Computed values

crystal, space group, case, method, remark, calculated Eg [eV]
ordered Hf0.5Ti0.5N, R-3m, -, HSE, -, 0.00
Zr3CN, Imm2, -, HSE12s, -, 0.00
CaCu2Al2, I4/mmm, "(100) surface, t_film = 8.3 Å", HISS, -, 0.00
ZrRuAl, P-62m, "(10-10) surface, t_film = 21.0 Å", HSE12s, -, 0.00
PtGeS, Pca2_1, "(100) surface, t_film = 8.8 Å", N12-SX, -, 0.52
Mg2LaPd, Cmcm, -, SOGGA, -, 0.00
TaTiRh2Cu8, P-4m2, -, GGA-PBEsol, -, 0.00
FeBi2HfO6, P2_1/c, "(010) surface, t_film = 12.0 Å", GGA-PBEsol, doubtful: the gap is so narrow that the bands may be crossed or inverted, 0.13